Calculated properties

r2SCAN meta-GGA run on manganese aluminum silicide (Mn₈Al₉Si₇) in No. 99 finished: energy of formation = -0.29 eV/atom
r2SCAN+rVV10 run on aluminum rhodium telluride (AlRhTe) in No. 164, non-spin-polarized finished: energy of formation = -0.51 eV/atom
r2SCAN meta-GGA run on calcium manganese carbide (CaMnC) in No. 129 finished: energy of formation = -0.10 eV/atom
r2SCAN meta-GGA run on vanadium molybdenum carbide (VMo₂C₂) in No. 166 finished: energy of formation = -0.25 eV/atom
DFT (PBE) run on Hf4OsCu3 in P4/mmm finished: energy of formation = -0.26 eV/atom
r2SCAN meta-GGA run on trigonal Rb₂GeF₆ finished: energy of formation = -3.00 eV/atom
r2SCAN meta-GGA run on Mn3Al2Si4 in C2 finished: energy of formation = -0.22 eV/atom
DFT (PBE) run on sodium calcium antimonide (NaCa₄Sb₃) in No. 140 finished: energy of formation = -0.80 eV/atom
r2SCAN meta-GGA run on calcium titanium oxide (CaTi₂O₄) in No. 63 finished: energy of formation = -3.23 eV/atom
r2SCAN+rVV10 run on Y(OH)F₂·H₂O in No. 14 finished: energy of formation = -2.52 eV/atom
r2SCAN meta-GGA run on V5Se4 in I4/m finished: energy of formation = -0.87 eV/atom
r2SCAN+U run on K2Ag4Cr3O12 in C2/m finished: energy of formation = -1.42 eV/atom